Simulation summary

ScNi2Ge3 in I4/mmm, #139, (001) surface, film 11.9 angstroms in thickness
functional: GGA-PBEsol
N(E) within ~0.2 eV of E_F: 0.736 states/eV per atom